First-principles data

We ran DFT-r2SCAN on CuClI (P-1) and found that its electronic DOS in a window of about ±0.2 eV centered on the Fermi energy is 0.565 states/eV per atom.

When Rb2NaMnO4 (010) (P2_1/m) (8.9 Å film) is calculated with HSEsol, the calculated bandgap energy is 3.11 eV.

We ran SevenNet-0 (machine-learned potential) on a neutral Ir vacancy (VIr) in cubic Laves phase ScIr2 (24-atom cell, Ir-rich) and found that its formation energy E_f is 1.51 eV.

We ran DFT-r2SCAN on a neutral native Zn interstitial (Zn_{i}) in Ba3Pt4Zn7 (P-1) (28-atom cell) and found that its electronic DOS in a window of about ±0.4 eV centered on the Fermi energy is 0.406 states/eV per atom.

We ran AM05 on Te incorporated on the S sublattice (TeS) in Pd3Sn2S2 (I2_13) (1 in 8) (remark: doubtful: it includes the strain energy of another functional's geometry) and found that its substitution energy is 0.49 eV.

When a neutral Se vacancy (site 1 of 4) in CdZn4Se4Te (Cm) (30-atom cell) is calculated with DFT-HSE06, the calculated largest energy gap near the Fermi level is 0.493 eV, the calculated ε(lowest unoccupied) − ε(highest occupied) is 0.493 eV, the total spin moment per cell is 0.000 μ_B and the largest single-site spin moment (m_max) is 0.000 μ_B.

When Na incorporated on the Ge sublattice (NaGe) in rhombohedral GeTe (1 in 16) is calculated with DFT-r2SCAN (remark: doubtful), the substitution energy is -1.44 eV.

We ran vdW-DF-cx on Pd2NiTe6 (P-31m) and found that its electronic DOS in a window of about ±0.4 eV centered on the Fermi energy is 0.509 states/eV per atom.

We ran r²SCAN+SOC on the (10-10) surface of V3Mo3Sb2 (R32) (4.1 Å film) and found that its electronic DOS in a window of about ±0.2 eV centered on the Fermi energy is 0.760 states/eV per atom.

When Ge2As2Te5 (P-3m1) is calculated with DFT (LDA), the calculated largest energy gap near the Fermi level is 0.279 eV and the calculated ε(lowest unoccupied) − ε(highest occupied) is 0.279 eV.

When Ge incorporated on the In sublattice (GeIn) (next to 3 As and 1 Sb) in ordered In0.25Al0.75As0.125Sb0.875 (P3m1) (1 in 6) is calculated with DFT-HSE06, the calculated largest energy gap near the Fermi level is 0.270 eV and the calculated ε(lowest unoccupied) − ε(highest occupied) is 0.000 eV.

When a sheet of Nb2CSTe (P3m1) (2 layers) is calculated with r²SCAN+D3(BJ), the ⟨d_NN⟩ is 2.407 angstrom, the thickness d from the bottommost to the topmost atom is 15.13 angstrom and the average layer spacing d_avg is 9.152 angstrom.

When NbMoSi (10-10) (P-62m) (11.9 Å film) is calculated with DFT-r2SCAN, the surface energy per unit area is 2.83 J/m^2.

When a (101) slab of Ca2LaAu2 (about 8 Å thick (on the ordered crystal's own axes), with Sr for the outermost Ca) is calculated with DFT-PBEsol, the electronic DOS in a window of about ±0.2 eV centered on the Fermi energy is 0.915 states/eV per atom.

We ran r²SCAN+rVV10 on Sr2FePbO6 (P21/c) (remark: not the ground state) and found that its electronic DOS in a window of about ±0.4 eV centered on the Fermi energy is 0.096 states/eV per atom, its electron spin polarization in an energy window around E_F is 58.70 % and its largest single-site spin moment (m_max) is 3.260 μ_B.

When F incorporated on the O sublattice (FO) (site 1 of 3) in ordered Sr0.5Ca0.5Al2O4 (Imm2) (1 in 24) is calculated with DFT-r2SCAN, the substitution energy is 2.58 eV.